Q: What does DFT (r2SCAN) give for SrCu4S3 (Cmcm)?
A: The effective hole mass parallel to a is 0.21 mₑ, the hole effective mass along c is 1.8 mₑ and the effective hole mass parallel to b is 2.1 mₑ.

Task: estimate the r2SCAN+rVV10 result for PaS<sub>6</sub>Sn<sub>2</sub>Tl<sub>2</sub> (C2/m, No. 12).
Answer: average volume of thallium atoms by Bader partitioning 31.5 Å³, average volume of protactinium atoms by Bader partitioning 19.0 Å³, average volume of tin atoms by Bader partitioning 20.0 Å³ and average volume of sulfur atoms by Bader partitioning 29.7 Å³

Task: estimate the r2SCAN shifted to the HSE06 gap result for CeO<sub>4</sub>Rb<sub>4</sub> (P-1, No. 2).
Answer: absorption threshold for vertical transitions at α = 1 μm⁻¹ 3.54 eV, calculated absorption onset relative to the band gap 0.18 eV, absorption threshold for vertical transitions at α = 10 μm⁻¹ 3.77 eV, direct optical absorption coefficient α at λ = 589 nm 0.00 per μm and ideal solar cell efficiency for a 0.5 μm thick absorber with direct absorption only 1.1 %

Task: estimate the DFT (r2SCAN) result for B<sub>2</sub>O<sub>6</sub>SnZn (R-3, No. 148).
Answer: in-plane (ab) hole effective mass 1.4 mₑ and hole effective mass along c 4.0 mₑ